compound & case & method & remark & result \\
\hline
Te-substituted GaAs (F-43m, As-site dopant fraction 6.25%, dopant concentration 1.4×10²¹ cm⁻³) & periodic array of neutral dopants, at the undoped r2SCAN lattice, no spin-orbit coupling & HSE06 on r2SCAN geometries & not checked against measurements & free-electron density normalized to the dopant density (n/N_dop) 1; calculated E_C − E_V of the undoped host 1.300 eV \\
clean Ru(0001) surface & HfCl4 adsorbed on a full inhibitor layer of pentanenitrile (bound by BuCN → C5H8N* + ½ H2; 2.5 per nm²), 1.57 nm² cell & rev-vdW-DF2//r2SCAN+rVV10 & not checked against measurements; the inhibitors move aside, over an unknown barrier & non-dissociative adsorption energy (negative if bound) -1.92 eV \\
amorphous InGaO_x (In/Ga = 1/1) & O atom (neighbours In at 2.12 Å (which has 5 O), In at 2.19 Å (6 O), In at 2.22 Å (6 O), Ga at 2.22 Å (5 O)), defect-free, quenched sample 2, 1 eV broadening, energy scale calibrated to ZnO's measured peak & r2SCAN with a full core hole & such values missed their lab check; a learned potential made the glass & oxygen K-edge photoabsorption onset (defined by σ reaching 0.25 Mb) 531.28 eV; centroid energy of the O K-edge absorption spectrum between 528 and 548 eV 538.26 eV; O K-edge XANES peak energy (peak 1 of 2) 532.6 eV; position of the 2nd of 2 oxygen K-edge absorption peaks 539.5 eV \\
monoclinic hafnium oxide & arsenic replacing oxygen (As(O)), charge 0, spin 1/2, on the O site with 3 Hf at a mean 2.08 Å, about C1 symmetry, nucleus: O with 3 Hf at 2.07 to 2.21 Å, 2.59 Å from the atom with the most spin & r2SCAN on HSE06 geometries & this charge is never the stable one; the sign means little, as η is near 1 & electric quadrupole interaction constant eQV_zz/h of O-17 -1.27 MHz \\